According to GGA-PBE, PdCuSi3Ge (No. 160) has a formation energy of 0.0 eV per atom.